Simulation summary

C9H11Br2NO2 [#2] / r²SCAN+rVV10 / number of 2p electrons per nitrogen atom in filled states: 3.5 / centre of gravity of the occupied N 2p states with respect to the top of the valence band: -4.06 eV / number of 4p electrons per bromine atom in filled states: 5.0 / centre of gravity of the occupied Br 4p states with respect to the top of the valence band: -2.32 eV
LaGaBi2 [#191] / r²SCAN+rVV10 / number of 6s electrons per bismuth atom in filled states: 1.7 / mean energy of the filled bismuth 6s states measured from the Fermi level: -10.61 eV / number of 6p electrons per bismuth atom in filled states: 3.3 / mean energy of the filled bismuth 6p states measured from the Fermi level: -2.13 eV
Ag7TaS6 [Cm] / r²SCAN / number of 4d electrons per silver atom in filled states: 9.8 / centre of gravity of the occupied Ag 4d states with respect to the top of the valence band: -3.57 eV / number of 5d electrons per tantalum atom in filled states: 3.7 / number of 3p electrons per sulfur atom in filled states: 4.8 / centre of gravity of the occupied S 3p states with respect to the top of the valence band: -3.05 eV
BaPd2SnAs [#129] / r²SCAN / number of 5p electrons per barium atom in filled states: 6.0 / mean energy of the filled barium 5p states measured from the Fermi level: -13.26 eV / number of 4d electrons per palladium atom in filled states: 9.4 / mean energy of the filled palladium 4d states measured from the Fermi level: -3.11 eV / number of 5s electrons per tin atom in filled states: 1.5 / mean energy of the filled tin 5s states measured from the Fermi level: -7.35 eV